At the PBEsol level, Ni$_\text{Ru}$ in TaRuCu$_2$ (No. 139) (substitution level 1/9) shows a density of states within about 0.4 eV of the Fermi energy of 0.379 states/eV per atom.

At the LDA level, V$_\text{Ba}$ (q = 0) in BaSi (barium monosilicide) (No. 62) (32 atoms/cell) shows a density of states within about 0.4 eV of the Fermi energy of 0.483 states/eV per atom.

At the PBEsol level, Ca$_\text{Y}$ (14-fold site) in Y$_5$Ir$_3$ (No. 193) (substitution level 1/20) shows a density of states within about 0.4 eV of the Fermi energy of 0.667 states/eV per atom.

According to PBEsol, CdSiAs$_2$ (cadmium silicon diarsenide) (No. 115) has a density of states within about 0.4 eV of the Fermi energy of 0.166 states/eV per atom.

According to r²SCAN, Y$_3$Ir$_2$RhZn$_3$ (No. 189) has a density of states within about 0.4 eV of the Fermi energy of 0.465 states/eV per atom.

At the PBEsol level, Ag$_\text{Mg}$ in MgWPt$_2$ (No. 123) (substitution level 1/8) shows a density of states within about 0.4 eV of the Fermi energy of 0.482 states/eV per atom.

According to GFN1-xTB (tight binding), a neutral S vacancy in Ti3CoS6 (R-3) (30-atom cell) (remark: doubtful: it relaxed to a cell whose proportions differ from the given one's by over 8%) has a density of states within about 0.4 eV of the Fermi energy of 1.904 states/eV per atom.

According to TM, TiRh$_3$In$_2$ (No. 123) has a density of states within about 0.4 eV of the Fermi energy of 0.567 states/eV per atom.

According to HSEsol+SOC, V$_\text{O}$ (q = 0) (4-fold site) in YWO$_4$ (No. 65) (24 atoms/cell) has a density of states within about 0.4 eV of the Fermi energy of 0.018 states/eV per atom.

At the HSE06 level, UOSe (uranium oxide selenide) (No. 129) (remark: doubtful) shows a density of states within about 0.4 eV of the Fermi energy of 0.009 states/eV per atom.

At the PBEsol level, Nb substituting for Sc in Sc2MoSi2 (P4/mbm) (1 in 12) shows a density of states within about 0.4 eV of the Fermi energy of 0.590 states/eV per atom.

At the PBEsol level, Fe$_3$B (triiron boride) (No. 62) shows a density of states within about 0.4 eV of the Fermi energy of 1.014 states/eV per atom, a degree of spin polarisation around E$_F$ of 9.79 % and a maximum spin magnetic moment on a single atom of 2.063 Bohr magnetons.

At the HSE06 level, As$_\text{In}$ in NaCl-type indium(II) telluride (substitution level 1/27) shows a density of states within about 0.4 eV of the Fermi energy of 0.393 states/eV per atom.

According to PBEsol, Nb$_4$Pd$_4$Si$_3$Ge (No. 6) has a density of states within about 0.4 eV of the Fermi energy of 0.577 states/eV per atom and a mixing enthalpy with respect to Pnma NbPdSi and Pnma NbPdGe of -0.431 meV atom⁻¹.

At the r2SCAN+SOC level, V$_\text{W}$ (q = 0) (site 2 of 2) in WIr$_2$Rh (No. 38) (32 atoms/cell) shows a density of states within about 0.4 eV of the Fermi energy of 0.573 states/eV per atom.

At the LDA level, NbWIrO$_9$ (No. 143) shows a density of states within about 0.4 eV of the Fermi energy of 0.374 states/eV per atom.